| crystal | space group | functional | ε_s |
|---|---|---|---|
| Na2ScInCl6 | R3 | DFT (r2SCAN) | 10 |